Simulation summary

1. Ge₅Si (space group C2, #5), neutral Si-site vacancy, supercell of 48 atoms, under silicon-rich conditions: r2SCAN ΔEf 2.15 eV
2. SrLaAuIn (space group F4̄3m, #216), Ba substitutional on La, substitution level 1/8: r2SCAN substitutional energy 0.29 eV